{"compound": "AgPS", "space_group": "Pnma", "system": "As on S's site", "method": "r2SCAN with HSE06 band edges", "number of unpaired electrons in the +1 charge state": 0.00, "number of unpaired electrons in the 0 charge state": 1, "number of unpaired electrons in the -1 charge state": 0.00}